DFT results

Al-doped rutile TiO2 with 2 Al replacing Ti and 1 O vacancy per 16 formula units, lowest arrangement found, (001) film clamped to the lattice of RuO2, space group Fmm2, the ideal rutile cell's axes a ≤ b, single domain at 0 K and fixed strain by LDA (remark: the same calculation in r2SCAN+rVV10 missed its lab check; the rutile cell can't hold a distortion that may lower it; functionals disagree on whether it's polar; the cell is polar, so this may be a frozen ferroelectric's response; undoped rutile TiO2 comes out much too soft) => ΔD/(ε0 ΔE) normal to the film between E = ±1 MV/cm 181, through-thickness polarization induced by a 1 MV/cm field 15.96 μC/cm², out-of-plane energy storage density at 1 MV/cm 6.85 J/cm³
perovskite SrTiO3 with 1 Mg for Ti and 2 La for Sr in 8 formula units, lowest arrangement found, stress-free, space group P1, pseudocubic axes a ≤ b ≤ c, single domain at 0 K and fixed strain by PBEsol (remark: the same calculation in r2SCAN+rVV10 missed its lab check; functionals disagree on how polar it is; seems to include a switch that may be irreversible; the cell is polar, so this may be a frozen ferroelectric's response; omits the quantum motion that keeps real SrTiO3 non-polar) => εr along b between E = −1 and +1 MV/cm 189, b-axis induced polarization at E = 1 MV/cm (stiffer bias polarity) 9.30 μC/cm², ESD at 1 MV/cm along b (stiffer bias polarity) 4.07 J/cm³, P_ind along b at 1 MV/cm (softer field polarity) 24.06 μC/cm², stored energy density U under an electric field of 1 MV/cm in the more polarizable sense along b 8.80 J/cm³
perovskite SrTiO3 with 1 Sr replaced by La and 1 Ti by Sc in a supercell of 8 formula units, one quasi-random cell, stress-free, space group R3, pseudocubic axes a ≤ b ≤ c, single domain at 0 K and fixed strain by LDA (remark: the same calculation in r2SCAN+rVV10 missed its lab check; seems to include a switch that may be irreversible; the cell is polar, so this may be a frozen ferroelectric's response; its symmetry isn't settled; omits the quantum motion that keeps real SrTiO3 non-polar) => ΔD/(ε0 ΔE) along c between E = ±1 MV/cm 189, field-induced polarisation along c at 1 MV/cm, stiffer sense 8.06 μC/cm², energy storage density at 1 MV/cm in the stiffer direction along the c axis 3.54 J/cm³, induced polarization at 1 MV/cm in the softer direction along the c axis 25.18 μC/cm², U_stored (E = 1 MV/cm, E ∥ c, softer polarity) 10.33 J/cm³
SrZrO3 crystallized in a perovskite lattice, (001) film at +3% biaxial strain, space group Pnma, pseudocubic axes a ≤ b, single domain at 0 K and fixed strain by r2SCAN+rVV10 with PBEsol's Born charges and ε∞ (remark: not checked against measurements) => ΔD/(ε0 ΔE) normal to the film between E = ±1 MV/cm 30.9, through-thickness polarization induced by a 1 MV/cm field 2.65 μC/cm², out-of-plane energy storage density at 1 MV/cm 1.33 J/cm³
TiO2 (anatase, 8 f.u.) with Sc on 2 of the Ti sites and 2 Li in interstitial positions, lowest arrangement found, stress-free, space group P-1, the ideal anatase cell's axes a ≤ b, single domain at 0 K and fixed strain by r2SCAN+rVV10 with PBEsol's Born charges and ε∞ (remark: this method missed its lab check; functionals give different space groups) => εr along b between E = −1 and +1 MV/cm 115, change in polarization along b on applying 1 MV/cm 10.10 μC/cm², stored energy density ∫E dP from 0 to 1 MV/cm along b 3.95 J/cm³
perovskite-phase BaTiO3 with Hf occupying 7 of the Ti sites in 8 formula units, one quasi-random cell, stress-free, space group P4/m, pseudocubic axes a ≤ b ≤ c, single domain at 0 K and fixed strain by LDA (remark: not checked against measurements; its symmetry isn't settled) => ΔD/(ε0 ΔE) along c between E = ±1 MV/cm 71.6, change in c-axis polarization from 0 to 1 MV/cm 6.26 μC/cm², stored energy density U under an electric field of 1 MV/cm along c 2.76 J/cm³
perovskite SrTiO3 with 2 Ba for Sr in 8 formula units, one quasi-random cell, stress-free, space group Cm, pseudocubic axes a ≤ b ≤ c, single domain at 0 K and fixed strain by r2SCAN+rVV10 with PBEsol's Born charges and ε∞ (remark: this method missed its lab check; seems to include a switch that may be irreversible; the cell is polar, so this may be a frozen ferroelectric's response; omits the quantum motion that keeps real SrTiO3 non-polar) => effective k value along a over ±1 MV/cm 236, dielectric polarisation induced along a by a 1 MV cm⁻¹ field in the lower-permittivity sense 13.72 μC/cm², Wst (1 MV/cm, E ∥ a, stiffer sense) 4.86 J/cm³, P(1 MV/cm) − P(0) along a in the softer sense 27.90 μC/cm², energy storage density at 1 MV/cm along the a axis, in the softer sense 4.31 J/cm³
perovskite SrTiO3 with 2 Al for Ti and 1 O vacancy in 4 formula units, lowest arrangement found, stress-free, space group P4/mmm, pseudocubic axes a ≤ b ≤ c, single domain at 0 K and fixed strain by r2SCAN+rVV10 with PBEsol's Born charges and ε∞ (remark: this method missed its lab check; omits the quantum motion that keeps real SrTiO3 non-polar) => ΔD/(ε0 ΔE) along c between E = ±1 MV/cm 66.6, change in c-axis polarization from 0 to 1 MV/cm 5.81 μC/cm², stored energy density U under an electric field of 1 MV/cm along c 2.81 J/cm³
Y-doped rutile TiO2 with 2 Y replacing Ti and 1 O vacancy per 8 formula units, lowest arrangement found, (001) film at -2% biaxial strain, space group Imm2, the ideal rutile cell's axes a ≤ b, single domain at 0 K and fixed strain by PBEsol (remark: the same calculation in r2SCAN+rVV10 missed its lab check; undoped rutile TiO2 comes out much too soft) => ΔD/(ε0 ΔE) normal to the film between E = ±1 MV/cm 57.8, through-thickness polarization induced by a 1 MV/cm field 5.03 μC/cm², out-of-plane energy storage density at 1 MV/cm 2.50 J/cm³
anatase TiO2 with 1 Be for Ti and 2 interstitial H in 8 formula units, lowest arrangement found, stress-free, space group P1, the ideal anatase cell's axes a ≤ b, single domain at 0 K and fixed strain by LDA (remark: the same calculation in r2SCAN+rVV10 missed its lab check) => εr along b between E = −1 and +1 MV/cm 41.9, b-axis induced polarization at E = 1 MV/cm (stiffer bias polarity) 3.61 μC/cm², ESD at 1 MV/cm along b (stiffer bias polarity) 1.79 J/cm³, P_ind along b at 1 MV/cm (softer field polarity) 3.63 μC/cm², stored energy density U under an electric field of 1 MV/cm in the more polarizable sense along b 1.81 J/cm³
rutile TiO2 with 1 N for O and 1 F for O in 8 formula units, lowest arrangement found, stress-free, space group Cm, the ideal rutile cell's axes a ≤ b, single domain at 0 K and fixed strain by LDA (remark: the same calculation in r2SCAN+rVV10 missed its lab check; undoped rutile TiO2 comes out much too soft) => ΔD/(ε0 ΔE) along c between E = ±1 MV/cm 133, field-induced polarisation along c at 1 MV/cm, stiffer sense 11.67 μC/cm², energy storage density at 1 MV/cm in the stiffer direction along the c axis 5.58 J/cm³, induced polarization at 1 MV/cm in the softer direction along the c axis 11.79 μC/cm², U_stored (E = 1 MV/cm, E ∥ c, softer polarity) 5.67 J/cm³
perovskite SrTiO3 with 1 Sn for Ti in 8 formula units, stress-free, space group R3, pseudocubic axes a ≤ b ≤ c, single domain at 0 K and fixed strain by r2SCAN+rVV10 with PBEsol's Born charges and ε∞ (remark: this method missed its lab check; seems to include a switch that may be irreversible; the cell is polar, so this may be a frozen ferroelectric's response; omits the quantum motion that keeps real SrTiO3 non-polar) => ΔD/(ε0 ΔE) along c between E = ±1 MV/cm 205, field-induced polarisation along c at 1 MV/cm, stiffer sense 7.89 μC/cm², energy storage density at 1 MV/cm in the stiffer direction along the c axis 3.38 J/cm³, induced polarization at 1 MV/cm in the softer direction along the c axis 28.15 μC/cm², U_stored (E = 1 MV/cm, E ∥ c, softer polarity) 5.65 J/cm³